{"formula": "HfOS", "sg": "P213", "case": "(111) surface, ending in 3 S over 3 Hf and, on the other side, ending in 3 O over Hf", "xc": "r²SCAN", "surface energy averaged over both terminations [J m-2]": 0.90, "azimuthally averaged mean surface stress (tensile > 0) [N/m]": 3.1}
{"formula": "manganese boride MnB4", "sg": "Immm, #71", "case": "(001) surface, outermost layer 2 B, subsurface Mn", "xc": "r²SCAN", "workfunction [eV]": 5.8}